## two parallel WSi2N4 layers sliding from AbBcBbA BcCaCcB to AbBcBbA CaAbAaC registry, under a vertical pressure of 2 GPa, sites lettered from the bottom, anions in capitals
LDA results
remark: not checked against measurements
2D elastic stiffness c11 (single layer): 579.2 N/m
2D elastic stiffness c12 (single layer): 169.4 N/m